First-principles data

- gaseous CFCFO: ωB97M-V//ωB97X-D3(BJ) (remark: not checked against measurements; a ground state's spin is unsure) adiabatic EA 2.33 eV